DFT (PBEsol) gives an Al-for-Ta substitution (AlTa) in α-Ta$_2$C in P-3m1, no. 164 (1 in 18) a ΔE$_{sub}$ of 1.82 eV.
optB88-vdW gives a Pd-for-Au substitution (PdAu) (site 2 of 5) in Au$_{14}$ZnIn in P4/mmm, no. 123 (1 in 28) (remark: doubtful: it includes the strain energy of another functional's geometry) a ΔE$_{sub}$ of -0.29 eV.
r2SCAN meta-GGA gives a Ga-for-Zn substitution (GaZn) in BaIrNiZn in R3m, no. 160 (1 in 8) a ΔE$_{sub}$ of -0.51 eV.
r2SCAN meta-GGA predicts that an In-for-Sn substitution (InSn) in SnSi$_4$ in Imm2, no. 44 (1 in 10) has a ΔE$_{sub}$ of 0.44 eV.